First-principles data

We ran PBEsol on the Au₄ZnGe(010) surface (No. 70) (8.9 Å film) and found that its surface energy is 0.98 J m-2.
We ran r2SCAN on the (001) surface of Sc3SiSe (P21/m) (15.1 Å film) and found that its surface energy is 0.88 J m-2.
When the V₃Ru(001) surface (No. 63) (8.4 Å film) is calculated with HSE06 (remark: doubtful: it includes the strain energy of another functional's geometry), the surface energy is 3.22 J m-2.
When the (11-20) surface of HfPd4Al3 (R-3m) (4.4 Å film) is calculated with r2SCAN, the surface energy is 1.41 J m-2.
We ran WC on the (100) surface of Sc2Pt5Zn (Pbam) (13.9 Å film) (remark: doubtful: it includes the strain energy of another functional's geometry) and found that its surface energy is 2.35 J m-2.
When the Ca₂AgCu₂(010) surface (No. 15) (11.1 Å film) is calculated with AM05 (remark: doubtful: it includes the strain energy of another functional's geometry), the surface energy is 0.99 J m-2.
We ran r2SCAN on the RhCoP(100) surface (No. 129) (14.0 Å film) and found that its surface energy is 2.17 J m-2.
We ran HSE06 on the Ru₅Pt₄(100) surface (No. 139) (8.1 Å film) (remark: doubtful: it includes the strain energy of another functional's geometry) and found that its surface energy is 2.86 J m-2.
When the ScSbO₄(001) surface (No. 14) (13.2 Å film) is calculated with r2SCAN, the surface energy is 1.55 J m-2.
We ran r2SCAN on the (110) surface of TiPt2Cu (P4/mmm) (11.4 Å film) and found that its surface energy is 1.53 J m-2.
We ran PBEsol on the (110) surface of TaCoAl2 (P4/mmm) (6.0 Å film) and found that its surface energy is 2.44 J m-2.
When the Al₃P₂Sb(100) surface (No. 44) (12.1 Å film) is calculated with r2SCAN+D4 (remark: doubtful: it includes the strain energy of another functional's geometry), the surface energy is 0.91 J m-2.
When the NiB₄(11-20) surface (No. 166) (10.1 Å film) is calculated with HSE12s (remark: doubtful: it includes the strain energy of another functional's geometry), the surface energy is 2.66 J m-2.
When the (001) surface of PdAg2 (I4/mmm) (11.8 Å film) is calculated with r2SCAN, the surface energy is 1.05 J m-2.
When the Fe₅Co₃Pd₂(101) surface (No. 123) (10.8 Å film) is calculated with PBEsol, the surface energy is 2.53 J m-2.
When the Ag₈Cu(0001) surface (No. 148) (13.8 Å film) is calculated with PET-MAD-S 1.6 (machine-learned potential), the surface energy is 0.91 J m-2.
We ran PET-MAD-S 1.6 (machine-learned potential) on the LiMgPdSn(110) surface (No. 216) (6.8 Å film) and found that its surface energy is 0.95 J m-2.
We ran HSE06 on the (110) surface of Pt5Al (P4/mmm) (3.9 Å film) (remark: doubtful: it includes the strain energy of another functional's geometry) and found that its surface energy is 1.93 J m-2.
When the Sr₂RuGa₃(10-10) surface (No. 194) (9.9 Å film) is calculated with r2SCAN+rVV10, the surface energy is 0.87 J m-2.
When the La₃PdGa₃Ge₂(10-10) surface (No. 189) (6.3 Å film) is calculated with r2SCAN, the surface energy is 0.87 J m-2.
We ran optPBE-vdW on the HfTi₂V₂N₅(001) surface (No. 139) (10.6 Å film) (remark: doubtful: it includes the strain energy of another functional's geometry) and found that its surface energy is 1.30 J m-2.
We ran PET-OMat-S (machine-learned potential) on the WCo₃Al₂(101) surface (No. 123) (7.9 Å film) and found that its surface energy is 2.68 J m-2.
We ran rev-vdW-DF2 on the (100) surface of YGeS (I4/mmm) (3.7 Å film) (remark: doubtful: it includes the strain energy of another functional's geometry) and found that its surface energy is 1.00 J m-2.
We ran vdW-DF2 on the Ir₄Rh₃(001) surface (No. 139) (13.3 Å film) (remark: doubtful: it includes the strain energy of another functional's geometry) and found that its surface energy is 1.79 J m-2.
When the indium(001) surface (No. 213) (8.1 Å film) is calculated with WC (remark: doubtful: it includes the strain energy of another functional's geometry), the surface energy is 0.43 J m-2. Experiment gives In (I4/mmm) a mean surface energy of 0.63 J/m² (generally measured just below melting point).
When the (010) surface of Mg6S5Se (C2/m) (5.5 Å film) is calculated with HSE12s (remark: doubtful: it includes the strain energy of another functional's geometry), the surface energy is 1.18 J m-2.
We ran r2SCAN on the KH₂N(010) surface (No. 18) (10.5 Å film) and found that its surface energy is 0.12 J m-2.
When the hafnium nitride(10-10) surface (No. 194) (5.4 Å film) is calculated with MS-B86bl (remark: doubtful: it includes the strain energy of another functional's geometry), the surface energy is 1.97 J m-2.
When the Pd₂CuAl(100) surface (No. 139) (8.0 Å film) is calculated with r2SCAN, the surface energy is 1.73 J m-2.
When the Ba₂IrO₄(100) surface (No. 139) (8.0 Å film) is calculated with r2SCAN, the surface energy is 0.98 J m-2.
When the MgIrCoAl(110) surface (No. 216) (4.2 Å film) is calculated with r2SCAN+SOC (remark: doubtful: it includes the strain energy of another functional's geometry), the surface energy is 1.60 J m-2.
When the YbPb₃(111) surface (No. 221) (11.1 Å film) is calculated with r2SCAN, the surface energy is 0.47 J m-2.